Calculated properties

Within r²SCAN+rVV10, FeNbAs2Cl2 (space group P-6m2) ((0001)-plane biaxial strain: +2%, cell clamped out of plane) is found to have an electronic density of states near the Fermi level (within about 0.2 eV) of 0.583 states/eV per atom, a degree of spin polarisation around EF of -19.77 % and a largest atomic spin magnetic moment of 2.267 Bohr magnetons.
MoSi3C4 (space group Cm) (uniaxial [001] strain of -2%) was studied in MACE-MPA-0 (machine-learned potential), where its strain energy equals 3.699 meV atom⁻¹ and its uniaxial tensile stress (negative in compression) equals -5.319 GPa.
Within DFT (PBE), TaNi3GeSi3 (space group Pm) ((001)-plane biaxial strain: +1.5%, cell clamped out of plane) is found to have an electronic density of states near the Fermi level (within about 0.2 eV) of 0.438 states/eV per atom, a strain energy of 6.621 meV atom⁻¹ and a mean in-plane stress σ∥ (positive = tensile) of 4.610 GPa.
InGaAl2O6 (space group R3) was studied in DFT-LDA, where its electron effective mass m* equals 0.31 mₑ.